DFT results

When Pca2₁ HfO$_2$ with Al on 6.25% and V on 6.25% of the cation sites (0 GPa, Hf$_{28}$Al$_2$V$_2$O$_{64}$ quasirandom supercell, single configuration) is calculated with PBEsol (remark: not checked against measurements), the cell length a is 5.285 Å, the lattice parameter b is 4.964 Å and the unit-cell edge c is 5.026 Å.